First-principles data

At the rev-vdW-DF2 level, the reaction SiFI2* → SiFI* + I* on Si-terminated CoSi2(111) (remark: this method missed its lab check) shows a transition-state energy relative to the adsorbed reactant of 0.02 eV.

At the r²SCAN level, Lu-doped wurtzite Ga0.75Sc0.25N with Lu on 4.17% of cation sites (zero stress, one Ga34Sc12Lu2N48 SQS supercell, coherent switching path through the planar layered-hexagonal structure) (remark: not checked against measurements) shows a polarization switching barrier of 251.1 meV per formula unit, an energy of the switched state relative to the initial state, with the dopant sites unchanged of 3.5 meV per formula unit and a c-axis spontaneous polarization, half the polarization change on switching of 118.1 μC/cm2.

At the PBEsol on rescaled r²SCAN geometries level, a free-standing 0.23 nm thick (112) film of Al3Ti (I4/mmm) (D022 structure, 1 atomic layer, 300 K, current along [11-1]) (remark: not checked against measurements) shows a width-normalized ballistic conductance of 2.63 G₀/nm, a conductance per unit cross-section in the ballistic limit of 0.894 ×10¹⁵ S/m², a ratio of ballistic conductance per cross-sectional area to that of the bulk of 1.74, a conductivity relative to bulk at the same constant relaxation time of 1.85 and a ratio of majority-spin to total ballistic conductance of 70 %.

According to ωB97M-V//r²SCAN+rVV10, Cl2 adsorbed on the α-cristobalite SiO2 (101) surface (4.9 single silanols nm⁻²) (coverage 0.61 × 10¹⁴ cm⁻², molecular state) (remark: the same calculation in r2SCAN+rVV10 missed its lab check) has an E_ads (negative for stable adsorption) of -0.29 eV.